DFT results

[SOGGA] Sr₄Hg₅La (P4/mmm): electronic density of states near the Fermi level (within about 0.2 eV) = 0.676 states/eV per atom
[TM] FeCo4Sn (C2/m): electronic density of states near the Fermi level (within about 0.2 eV) = 0.974 states/eV per atom, spin polarisation of the electronic states near the Fermi level = -60.74 %, maximum site-projected spin moment = 2.470 Bohr magnetons
[OFR2] AlAu₅P (P4/mmm): electronic density of states near the Fermi level (within about 0.2 eV) = 0.346 states/eV per atom
[GGA-PBEsol] RuCoPtPd (Pmmm), lattice parameters set to FeCoPtPd values: electronic density of states near the Fermi level (within about 0.2 eV) = 1.531 states/eV per atom, avg. Fermi velocity vF = 3.113 10⁵ m/s, spin polarisation of the electronic states near the Fermi level = -11.06 %, maximum site-projected spin moment = 1.385 Bohr magnetons, magnetocrystalline anisotropy K per atom (K > 0 for an easy axis) = -0.213 meV per atom, magnetocrystalline anisotropy energy per unit volume (positive values favor an easy axis) = -2.619 MJ/m³
[rSCAN] Zr₂HgGa (P4/mmm): electronic density of states near the Fermi level (within about 0.2 eV) = 0.706 states/eV per atom, avg. Fermi velocity vF = 4.280 10⁵ m/s
[GGA-PBEsol] EuNi (Cmcm), lattice parameters set to EuPd values (remark: doubtful: the average over energy may be far from the value at the Fermi level itself, and can even change the other way): electronic density of states near the Fermi level (within about 0.2 eV) = 4.335 states/eV per atom
[HSE] Ni₃N (P6₃22): electronic density of states near the Fermi level (within about 0.2 eV) = 0.327 states/eV per atom
[GGA-PBEsol] SrLaRu₂Ge₂ (P4mm), shear strain of +6.75% between the [100] and [001] directions: electronic density of states near the Fermi level (within about 0.2 eV) = 0.744 states/eV per atom, strain energy per atom = 7.490 meV per atom, shearing stress (τ) = 1.571 GPa